Simulation summary

the gas-phase dissociative ionization e⁻ + AlH2(SiMe3) → AlH2 + SiMe3⁺ + 2 e⁻ | B2GP-PLYP-D3(BJ)//ωB97X-D3(BJ) (remark: not checked against measurements) | 0 K thermochemical limit for the reaction 9.04 eV
gas-phase ion-pair formation e⁻ + Ti(C5Me5)(OMe)2 → Ti(C5Me5)(OMe)⁺ + OCH3⁻ + e⁻ | r2SCAN-D4//ωB97X-D3(BJ) (remark: not checked against measurements) | 0 K thermochemical limit for the reaction 8.54 eV
gas-phase ion-pair formation e⁻ + EtCOOH → CH3CH2CO2⁺ (rearranged) + H⁻ + e⁻, parent molecule: propionic acid | CCSD(T)//ωB97X-D3(BJ) (remark: not checked against measurements) | 0 K thermochemical limit for the reaction 10.90 eV
dissociative ionization of gas-phase RuO3F by electron impact to give RuO3⁺ + F + 2e⁻ | PBE0-D3(BJ)//ωB97X-D3(BJ) (remark: not checked against measurements; the double hybrid and the other functionals disagree) | 0 K thermochemical limit for the reaction 13.95 eV
gas-phase dissociative electron attachment e⁻ + TiCl2(OtBu) → TiCl2 + OtBu⁻ | B2GP-PLYP-D3(BJ)//ωB97X-D3(BJ) (remark: not checked against measurements) | 0 K thermochemical limit for the reaction 2.99 eV
the gas-phase dissociative electron attachment e⁻ + CH2Br2 → CH2Br + Br⁻ | r2SCAN-D4//ωB97X-D3(BJ) (remark: not checked against measurements) | 0 K thermochemical limit for the reaction -0.71 eV
formation of the NbF⁺/O⁻ ion pair in electron collisions with free NbOF molecules | r2SCAN-D4//ωB97X-D3(BJ) (remark: not checked against measurements) | 0 K thermochemical limit for the reaction 13.46 eV
dissociative electron attachment to gas-phase Co(O)H2 yielding Co(O)H⁻ + H | ωB97M-V//ωB97X-D3(BJ) (remark: not checked against measurements; unsure, as CCSD(T) disagrees; the double hybrid and the other functionals disagree; a species has a lower, rearranged form; the neutral has a lower form) | 0 K thermochemical limit for the reaction -1.02 eV